Within HSE06-D3(BJ)//r²SCAN+rVV10, a neutral Si atom on Al's site in adsorbate-free AlN(11$\bar{2}$0) (lateral cell size 1.07 nm²) (remark: its k-points omit Γ, so the gap may be too wide; the reference has a trapped carrier, so it depends on that one's depth) is found to have a computed gap of the thin slab with its surface states (with Si in the third atomic layer) of 1.42 eV, a highest occupied level of the slab (with Si in the third atomic layer, relative to vacuum) of -3.61 eV, a lowest unoccupied level of the slab (with Si in the third atomic layer, relative to vacuum) of -2.19 eV, a computed gap of the thin slab with its surface states (with Si in the fifth atomic layer) of 1.13 eV, a highest occupied level of the slab (with Si in the fifth atomic layer, relative to vacuum) of -3.38 eV and a lowest unoccupied level of the slab (with Si in the fifth atomic layer, relative to vacuum) of -2.25 eV.
Within ωB97M-V/SMD//B3LYP-D4 with 12 explicit outer waters plus a DLPNO-CCSD(T) correction found without them, the ionization equilibrium [Si(OH)$_{3}$(H$_{2}$O)$_{2}$]⁺ ⇌ H⁺ + [Si(OH)$_{4}$] + H$_{2}$O in aqueous media (remark: the same calculation in ωB97M-V/SMD missed its lab check; the method's mean absolute error on like measurements is 1.9 log units) is found to have a −log K$_{a}$ at 25 °C of -6.9.
The band of the Al-N stretch of NH2 bonded to Al and Hf (one mode per cell) at the reacting site after the step N-H* + Hf(NEtMe)4 → N-Hf(NEtMe)3* + HNEtMe on AlN(10$\bar{1}$0) surface with each top-layer Al capped by one NH$_{2}$ and each top-layer N by one H (A$_{cell}$ = 0.9 nm²) was studied in r²SCAN+rVV10 (remark: the product may have lower forms), where its ⟨d⟩ of the stretching bonds equals 1.877 Å.
Within ωB97M-V//ωB97X-D3(BJ), the gas-phase silylation Si(CH3)3(N(CH3)2) + SiH4 → CH3N(CH3)Si(CH3)2SiH3 + CH4 is found to have an Eckart tunneling correction factor for the highest transition state at 100 °C of 2.1, an Eckart tunneling correction factor for the highest transition state at 200 °C of 1.6, an Eckart tunneling correction factor for the highest transition state at 300 °C of 1.3 and an Eckart tunneling correction factor for the highest transition state at 400 °C of 1.2.
the surface reaction SiF$_{4}$_ads → SiF$_{3}$_ads + F_ads on Mo(321) with 16.2 × 10¹⁴ cm⁻² of preadsorbed Si (lateral cell area: 1.11 nm²) was studied in RPBE//rev-vdW-DF2 (remark: the clean surface's value is doubtful; it binds differently on the clean surface), where its ΔE$_{a}$,app (covered − clean), with gas-phase reference states equals 1.19 eV.
the Si-N bond-breaking reaction in wet etching of silicon nitride by aqueous HF plus H$_{3}$O⁺ (cluster model SiF$_{3}$-NHSiH$_{3}$) (3 additional explicit water molecules, 1 M preassociated etchant, associative pathway) was studied in ωB97M-V/SMD//B3LYP-D4 (remark: this method missed its lab check; rough, as its top isn't a saddle; ωB97M-V's Si-N barriers are far below those from measured etch rates), where its ΔG‡(25 °C, largest rise from reactants or any earlier minimum, incl. off-path) equals 54.8 kJ/mol and its decadic logarithm of the Eyring–Polanyi rate per bond in s⁻¹ at 25 °C with the pre-formed etchant complex at 1 mol dm⁻³ equals 3.2.
Within r²SCAN+rVV10, MoO2Cl2 adsorbed on a full inhibitor layer of pinacolborane (bound by HBpin + H* → BC6H12O2* + H2; 1.7 per nm²), less one molecule per cell, on a-Si$_{3}$N$_{4}$ with 4.3 NH$_{2}$/nm² and 4.3 NH/nm² (slab cell with a surface area of 1.16 nm²) (remark: one patch of a glass that a learned potential made; the slab has a lower form) is found to have a closest O···H contact, O of the molecule to H of the surface of 2.12 Å, a closest Mo···N contact, Mo of the molecule to N of the surface of 2.25 Å, a vertical distance of the precursor's Mo above the undisturbed layer's highest heavy atom of -3.0 Å and a net charge of the adsorbed molecule by Bader charge analysis of -0.25 e.
the reaction cyclo[C(CF3)CHC(CF3)OSiHO]* → SiHOC(CF3)(CHC(CF3)(O))* on Cu(111) was studied in harmonic transition-state theory on RPBE//rev-vdW-DF2, where its log10 of the forward rate coefficient in s⁻¹ at 200 °C equals -0.1, its log10 of the forward rate coefficient in s⁻¹ at 300 °C equals 2.2, its log10 of the forward rate coefficient in s⁻¹ at 400 °C equals 3.8 and its lg(k$_{rev}$/s⁻¹) at 300 °C equals 12.5.
Within r²SCAN with semicore states, an O atom (bonded to 4 In at 2.08 to 2.52 Å) in amorphous-phase In$_{2}$O$_{3}$ (quenched structure 2, no defects) (remark: such values missed their lab check; a learned potential made the glass) is found to have a ¹⁷O quadrupole coupling C_Q (eQV_zz/h) of -3.52 MHz.
Within r²SCAN+rVV10, TiCl4 adsorbed on a full inhibitor layer of butanethiol (bound by BuSH → C4H9S* + ½ H2; 5.7 per nm²) on Ru(0001) (clean surface) (slab cell with a surface area of 1.57 nm²) is found to have a shortest distance from the molecule's Ti to an inhibitor's H of 2.90 Å, a vertical distance of the precursor's Ti above the undisturbed layer's highest heavy atom of 3.0 Å and a net charge of the adsorbed molecule by Bader charge analysis of -0.37 e.
Within HSE06-D3(BJ)//r²SCAN+rVV10, the reaction SiH2Cl2(g) → SiH2Cl* + Cl* (dissociative adsorption; SiH2Cl goes to the C atom and Cl to the Si atom) at the two atoms of one dimer (bare Si and bare C) on H/Si(001)-(2×1), H-covered everywhere but the reaction site (lateral cell area of 2.36 nm²) (remark: r2SCAN+rVV10 missed its lab check on barriers) is found to have an activation barrier from the adsorbed state of 0.03 eV, an E$_{TS}$ − E(separated reactants) of -0.57 eV, a reverse activation barrier E$_{a}$(rev) of 2.02 eV and an overall energy barrier (largest rise from any state to a later one) of 0.03 eV.
Within RPBE on r²SCAN geometries, a recoiling O atom in Al2O3 (corundum structure, bonded to 4 Al, 190-atom cell at 0 K, kicked along [-0.57 1 -0.43 -0.25], 48° from pointing at a bonded neighbour, on a line that passes 1.1 Å from the O atom 4.5 Å ahead, one trajectory after a recoil of 32.6 eV) (remark: not checked against measurements) is found to have an E$_{stored}$ (relaxed defect configuration) of 11.08 eV.
Within HSE06, a Zn$_{Ga}$-Zn$_{Ga}$ pair in monoclinic InGaZnO$_{4}$ (P2/m) (Ga and Zn ordered in rows, charge +1, spin 3/2, about Cs symmetry, nucleus: O with 1 Ga at 1.92 Å and 2 Zn at 2.04 to 2.07 Å, 3.48 Å from the atom with the most spin, mean of 2 alike) is found to have a smallest-magnitude principal value of the ¹⁷O hyperfine tensor of 20.8 MHz, an oxygen-17 hyperfine interaction tensor eigenvalue with the middle absolute value of 21.0 MHz, a ¹⁷O principal hyperfine coupling constant (largest in magnitude) of -93.3 MHz and a core spin-polarisation contribution to A$_{iso}$(¹⁷O) of 32.9 MHz.
Within r²SCAN + spin-orbit coupling + Boltzmann transport with a constant mean free path, orthorhombic LuPtSi (Pnma) (at the r2SCAN equilibrium geometry, lattice constants ordered b < a < c) (remark: the same calculation in r2SCAN missed its lab check; so anisotropic that a polycrystal's value can lie far from the mean) is found to have an ordinary Hall effect (OHE) coefficient in a weak a-axis magnetic field at 295 K (negative for electrons) of 4.60 ×10⁻¹⁰ m³/C, a normal Hall coefficient at 295 K (low field along b, negative for n-type conduction) of 0.928 ×10⁻¹⁰ m³/C, an ordinary part of the weak-field Hall coefficient at 295 K for H//c (R$_{H}$ < 0 if electron-like) of 3.23 ×10⁻¹⁰ m³/C and a directional mean of the ordinary Hall coefficient for ω$_{cτ}$ ≪ 1 at 295 K (R$_{H}$ < 0 for electrons) of 2.92 ×10⁻¹⁰ m³/C.
Within HSE06, hexagonal CaAuBi (P6$_{3}$mc) (geometry optimized at the r²SCAN level) (remark: without dispersion, so weakly bound layers or chains may lie too far apart; its Fermi surface is small, so slight doping could change this greatly) is found to have a mean Fermi velocity v$_{F}$ of 6.56 ×10⁵ m/s.
dissociation of adsorbed AlH$_{2}$(N(CH$_{3}$)$_{2}$) into adsorbed AlH(N(CH$_{3}$)$_{2}$) and an adsorbed H atom on the Al/Rh-terminated (110) surface of RhAl was studied in harmonic transition-state theory on RPBE//rev-vdW-DF2, where its log10 of the forward rate coefficient in s⁻¹ at 200 °C equals 12.9, its log10 of the forward rate coefficient in s⁻¹ at 300 °C equals 12.9, its log10 of the forward rate coefficient in s⁻¹ at 400 °C equals 13.0, its log10 of the site-normalized backward rate constant in s⁻¹ at unit coverages, 300 °C equals 12.0 and its common logarithm of the reaction probability per molecule striking the surface from the gas at 300 °C equals 0.0.
As-substituted Rh(110) (one host atom replaced in the top layer) was studied in RPBE on rescaled rev-vdW-DF2 geometries (remark: the same calculation in rev-vdW-DF2 missed its lab check on pure metals), where its reaction energy of As-for-Rh substitution by AsH$_{3}$ gas, with 3/2 H$_{2}$(g) and solid Rh as by-products equals -2.34 eV and its segregation energy E$_{seg}$ with respect to the same type of site at a depth of 5.2 Å (negative if this site is favoured) equals -1.84 eV.
A B$_{Ga}$-v$_{Ga}$ pair in GaN (N↑ − N↓ equivalent to 2 μB at q = +1 and 3 μB at q = 0) was studied in r²SCAN (remark: the same atoms are lower as another defect; may be a broken-symmetry spin state; the spin is unsure; such barriers missed their lab check, and real ones can be far lower), where its classical hole capture barrier at charge 0 from the configuration coordinate diagram equals 0.03 eV and its hole capture barrier from Marcus theory (initial charge state 0) equals 0.03 eV.
The reaction GeH4(g) → GeH3* + H* (dissociative adsorption) at the two atoms of one dimer (bare Si and bare Si) on clean Si(001)-2×1, with one P atom in the nearest like top site that isn't bonded to the site (2.36 nm² cell) was studied in transition-state theory on r²SCAN+rVV10 (remark: this method missed its lab check on barriers), where its decadic logarithm of the rate per available site in 1/s, from the gas phase over the barrier, at 1 Torr and 400 °C equals 3.0, its decadic logarithm of the rate per available site in 1/s, from the gas phase over the barrier, at 1 Torr and 600 °C equals 3.0, its decadic logarithm of the rate per available site in 1/s, from the gas phase over the barrier, at 1 Torr and 800 °C equals 3.0, its decadic logarithm of the rate per available site in 1/s, from the gas phase over the barrier, at 1 Torr and 1000 °C equals 3.1, its log10(k/s⁻¹) from the adsorbed state at 400 °C equals 9.9 and its log10(k/s⁻¹) from the adsorbed state at 600 °C equals 10.4.
Ni in place of one Nb atom 1.2 Å below the Si-terminated NbSi2(10-12) surface was studied in BEEF-vdW on rescaled rev-vdW-DF2 geometries (remark: the same calculation in rev-vdW-DF2 missed its lab check on pure metals), where its energy of substituting an atom from ferromagnetic solid nickel for niobium, with the removed atom going to solid niobium equals 0.89 eV and its segregation energy E$_{seg}$ with respect to the same type of site at a depth of 4.1 Å (negative if this site is favoured) equals -1.46 eV.
Within CCSD(T)//PBE0-D3(BJ), the gas-phase reaction SiF3(SH) → SiF3 + SH (remark: not checked against measurements) is found to have a bond dissociation enthalpy (BDE) at 298 K of 402.3 kJ/mol.
the encounter complex for gas-phase conversion of IrCl(CO)$_{3}$ and AlH$_{3}$ into IrH(CO)$_{3}$ and AlH$_{2}$Cl by ligand exchange (total electron spin 0) was studied in ωB97X-D3(BJ), where its relative entropy at 298 K and 1 bar (vs. separated reactants) equals -138.6 J/(mol K), its Ir–Al distance for the extra bond between the two reactants equals 2.66 Å, its Mayer bond order for the additional inter-reactant Ir-Al bond equals 0.45 and its Hirshfeld charge of the first reactant fragment equals 0.30 e.
Within HSE06, C on Si's site near the interface of nitrided SiO2 on 4H-SiC(11-20) (0.9 Å into the 4H-SiC from interface 2, at a site bonded to 1 C + 2 N + 1 O) (remark: one site in one model; one charge is only metastable; this method missed its lab check; includes rebonding) is found to have a fixed-geometry -1 → 0 level above the valence-band edge of 4H-SiC of 2.23 eV, a reorganization energy in the final charge state, q = -1 → 0 of 1.40 eV and a ΔQ between the relaxed geometries of charge states 0 and -1 of 3.9 amu^½ Å.
the first intermediate in the aqueous cleavage of the Si-O bond of SiF3-OAs(OH)2 (a cluster model of arsenic-doped oxide) by water (3 further explicit waters, in pure water, associative path; at this point: adduct) was studied in ωB97M-V/SMD//B3LYP-D4, where its Wiberg bond index (WBI) for the Si-O bond to the departing group equals 0.73, its IAO charge on the central Si atom equals 2.02 e and its IAO charge on the leaving O equals -0.97 e.
wurtzite GaN with Sr on 25% of the cation sites and Zr on 25% of the cation sites (stress-free, one quasi-random Ga24Sr12Zr12N48 cell, single domain) was studied in r²SCAN+rVV10, where its clamped-ion e33 equals -0.72 C/m2, its e33, ionic part equals 2.33 C/m2 and its elastic stiffness coefficient C33, clamped-ion contribution equals 294 GPa.
(Ba, F) co-doped rutile TiO$_{2}$ with 1 Ba replacing Ti and 2 F replacing O in 16 formula units (space group P1, lowest-energy configuration sampled, fully relaxed at zero pressure, a ≤ b in the parent rutile frame) was studied in LDA (remark: not checked against measurements; the rutile cell is partly reconstructed; the rutile cell can't hold a distortion that may lower it), where its lattice parameter a equals 4.596 Å, its lattice constant b equals 4.620 Å, its unit-cell edge length c equals 2.993 Å, its V/Z equals 31.78 Å3 and its largest departure of a unit-cell angle from 90° equals 0.7 °.
Within r²SCAN+rVV10, the reaction O-H* + (O)2SiHCl* → (O)3SiH* + HCl (later ligand exchange; following O-H* + SiHCl3 → O-SiHCl2* + HCl and then O-H* + O-SiHCl2* → (O)2SiHCl* + HCl; the grafted Si is bonded to two O of the surface) on amorphous SiO$_{2}$ surface bearing 4.1 OH groups per nm² (lateral cell area of 1.45 nm²) (remark: one patch of a glass that a learned potential made) is found to have a transition-state interatomic distance of the H–Cl bond made in the reaction of 1.42 Å, a transition-state interatomic distance of the Si–O bond made in the reaction of 1.80 Å, a TS bond length of the O–H bond that is cleaved of 1.37 Å, a TS bond length of the Si–Cl bond that is cleaved of 2.71 Å and a lower bound on the magnitude of the imaginary frequency at the transition state of 426 1/cm.
Within r²SCAN, the Cu$_{i}$ defect in cubic Nb (Im$\bar{3}$m) (remark: not checked against measurements) is found to have an E$_{sol}$(Cu) vs. bulk Cu of 2.72 eV.
the third transition state in the aqueous cleavage of the Si-O bond of Si(NH2)3-OSiH3 (a cluster model of silicon oxynitride) by water (3 further explicit waters, in pure water, associative path; at this point: H transfer) was studied in B3LYP-D4/C-PCM, where its Si–O distance to the leaving group equals 1.666 Å and its imaginary-mode frequency ν$_{i}$ (magnitude) equals 1002 1/cm.
the (201) symmetric tilt boundary about the [010] axis in rutile-phase SnO$_{2}$ was studied in PBEsol (remark: not checked against measurements; may depend on the cell's size), where its interfacial energy of the grain boundary equals 1.742 J m-2.
Within RPBE//PBE0-D3(BJ), the gas-phase reaction Hhfac → hfac + H (Hhfac: hexafluoroacetylacetone (enol), hfac: hexafluoroacetylacetonate) (remark: not checked against measurements) is found to have a reaction enthalpy at 298 K of 389.9 kJ/mol.
Within RPBE//rev-vdW-DF2, the reaction Al(acac)(CH3)* → Al(acac)* + CH3* on Al/Ir-terminated IrAl(110) (acac: acetylacetonate) (remark: this method puts whole depositions too far uphill) is found to have a ΔE$_{r}$ (each adsorbed species calculated separately) of -0.76 eV.